We ran r²SCAN with HSE06 band edges on a H_i center in Ca2VO4Cl in Pbcm, No. 57 and found that its number of unpaired spins in charge state +1 is 0.00, its number of unpaired spins in charge state 0 is 1 and its number of unpaired spins in charge state -1 is 0.00.

When a N_Se center in marcasite-type FeSe2 in Pnnm, No. 58 is calculated with r²SCAN with HSE06 band edges (remark: further charges may be stable), the number of unpaired spins in charge state +1 is 0.00, the number of unpaired spins in charge state 0 is 1 and the number of unpaired spins in charge state -1 is 0.00.

We ran r²SCAN with HSE06 band edges on a N_O center in Ge2ON2 in Cmc2_1, No. 36 and found that its number of unpaired spins in charge state 0 is 1 and its number of unpaired spins in charge state -1 is 0.00.

When In on Cd's site in CdPtGeO5 in C2/c is calculated with r²SCAN with HSE06 band edges (remark: further charges may be stable), the number of unpaired spins in charge state +1 is 0.00 and the number of unpaired spins in charge state 0 is 1.

We ran r²SCAN with HSE06 band edges on an Al_Zn center in BaZn2(AsO4)2 in P2_1/c, No. 14 (site 4e at 0.08 0.69 0.06) and found that its number of unpaired spins in charge state +1 is 0.00, its number of unpaired spins in charge state 0 is 1 and its number of unpaired spins in charge state -1 is 0.00.

When an O_N center in cation-ordered wurtzite Zn3WN4 (site 2a at 0 0.83 0.15) is calculated with r²SCAN with HSE06 band edges, the number of unpaired spins in charge state +1 is 0.00, the number of unpaired spins in charge state 0 is 1 and the number of unpaired spins in charge state -1 is 0.00.

When an O_S center in RuPS in P2_1/c, No. 14 is calculated with r²SCAN with HSE06 band edges (remark: further charges may be stable), the number of unpaired spins in charge state 0 is 0.00, the number of unpaired spins in charge state -1 is 1 and the number of unpaired spins in charge state -2 is 0.00.

When a Sb_Ge center in K4GeSe4 in P-43n, No. 218 (site 6c at 0.25 0.5 0) is calculated with r²SCAN+rVV10 with HSE06 band edges, the number of unpaired spins in charge state +1 is 0.00, the number of unpaired spins in charge state 0 is 1 and the number of unpaired spins in charge state -1 is 0.00.

When Li on Zn's site in Mg3ZnO4 in P-43m is calculated with r²SCAN with HSE06 band edges (remark: further charges may be stable), the number of unpaired spins in charge state 0 is 1 and the number of unpaired spins in charge state -1 is 0.00.

When a N_i center in orthorhombic MgGeN2 is calculated with r²SCAN with HSE06 band edges, the number of unpaired spins in charge state +3 is 0.00, the number of unpaired spins in charge state +2 is 1, the number of unpaired spins in charge state +1 is 0.00, the number of unpaired spins in charge state 0 is 1 and the number of unpaired spins in charge state -1 is 0.00.

When a H_i center in K2TeI6 in P2_1/c, No. 14 is calculated with r²SCAN+rVV10 with HSE06 band edges, the number of unpaired spins in charge state +1 is 0.00, the number of unpaired spins in charge state 0 is 1 and the number of unpaired spins in charge state -1 is 0.00.

When Mn on Hf's site in HfSnO4 in Cmmm is calculated with r²SCAN with HSE06 band edges (remark: further charges may be stable), the number of unpaired spins in charge state 0 is 3, the number of unpaired spins in charge state -1 is 4 and the number of unpaired spins in charge state -2 is 5.

We ran r²SCAN with HSE06 band edges on Ba on K's site in K4SnO4 in P-1 (site 2i at 0.26 0.91 0.33) (remark: further charges may be stable) and found that its number of unpaired spins in charge state +1 is 0.00 and its number of unpaired spins in charge state 0 is 1.

We ran r²SCAN with HSE06 band edges on In vacancy in CuZn2InSe4 in I-42m and found that its number of unpaired spins in charge state +2 is 1, its number of unpaired spins in charge state +1 is 0.00, its number of unpaired spins in charge state 0 is 1, its number of unpaired spins in charge state -1 is 2, its number of unpaired spins in charge state -2 is 1 and its number of unpaired spins in charge state -3 is 0.00.

When an Al_Zn center in tetragonal Sr2ZnMoO6 is calculated with r²SCAN with HSE06 band edges (remark: further charges may be stable), the number of unpaired spins in charge state +1 is 0.00 and the number of unpaired spins in charge state 0 is 1.

When a Zr_Ca center in CaZr(SO4)3 in R3c, No. 161 is calculated with r²SCAN with HSE06 band edges (remark: further charges may be stable), the number of unpaired spins in charge state +2 is 0.00 and the number of unpaired spins in charge state +1 is 1.